Simulation summary

Compound & Symmetry & System & Method & Remark & Result \\
\hline
C4H10Br2CuN10 & P-1 & at 2 GPa & HSE06+D3(BJ) & doubtful & direction-averaged hole mass mh (harmonic mean) 2.276 m₀ \\
Pd₈AgAu & P2/m, No. 10 & - & DFT-r2SCAN & - & bulk modulus K 172 GPa \\
rocksalt YSe & - & - & rSCAN & - & heat of formation -2.03 eV atom⁻¹ \\
Sn3CdS4 & P-43m & - & r2SCAN+rVV10 & - & mean atomic volume 31.4 Å³/atom \\
V₄Se₇S & P3m1, No. 156 & FM ordering & rSCAN & doubtful: it includes the strain energy of another functional's geometry & heat of formation -0.86 eV atom⁻¹ \\
Rb₂MnBr₄ & I4/mmm, No. 139 & - & DFT-PBEsol & not the ground state & largest atomic spin magnetic moment 4.397 μB; magneto-crystalline anisotropy energy per atom (positive values indicate an easy axis) -0.020 meV per atom; magnetocrystalline anisotropy energy density (positive for an easy axis) -0.098 MJ/m³; orbital moment of the most magnetic element 0.009 μB \\
Ba₂YInAg₂S₂Se₄ & C2/m, No. 12 & - & DFT-HSE06 & - & shortest S–neighbor distance in the first coordination shell 2.542 Å; distance from sulfur to the furthest atom in its first coordination sphere 3.137 Å \\
MgCrRh4Ga2 & P4/mmm & - & MS-PBEl & doubtful: it includes the strain energy of another functional's geometry & heat of formation -0.63 eV atom⁻¹ \\